crystal, space group, system, functional, result
SrCdSCl2, P2/m, -, SOGGA11-X, theoretical smallest direct gap 4.604 eV
C11H8BrN3O, P-1, at 4 GPa, rev-vdW-DF2, hole mass (harmonic mean over directions) 1.758 m_e
CdZn4S2Se3, No. 44, -, DD-RSH-CAM, theoretical band gap 2.91 eV
Sr3Hf2Se7, No. 139, -, r²SCAN, hole mass (harmonic mean over directions) 0.604 m_e
Ti4CoRh, P4/mmm, -, revTPSS, density of states within about 0.2 eV of the Fermi level 0.682 states/eV per atom
W2CoIr, No. 51, -, GGA-PBEsol, density of states within about 0.4 eV of the Fermi level 0.785 states/eV per atom
SiC, P3m1, "+2% uniaxial strain along [1-100], other dimensions held", HSE, mean distance to the nearest neighbour 1.890 Å; shortest distance from C to its first shell of neighbours 1.889 Å; longest distance from C to its first shell of neighbours 1.907 Å
hcp Fe, No. 194, +3% [1-100] uniaxial strain, TM, "density of states within about 0.2 eV of the Fermi level 1.231 states/eV per atom; mean Fermi velocity 3.496 10⁵ m/s; energy relative to the unstrained cell 13.78 meV/atom; uniaxial stress, positive in tension 14.37 GPa"
Ag2CdSiS3Te, No. 8, (001) in-plane biaxial strain of +1.6%, HLE17, hole mass (harmonic mean over directions) 1.019 m_e
Ga7N5P2, No. 119, -, PET-MAD-S 1.6 (machine-learned potential), shear modulus (Hill average) 76.82 GPa; Young's modulus (Hill average) 195.6 GPa; elastic constant C11 251.6 GPa; elastic constant C12 62.53 GPa; elastic constant C13 115.2 GPa; elastic constant C33 205.9 GPa
CdMg3S2Te2, No. 160, -, GGA-PBEsol, mean electron effective mass 0.16 electron masses
C5H4Br2OS2, C2/c, at 2 GPa, rVV10, theoretical smallest direct gap 2.040 eV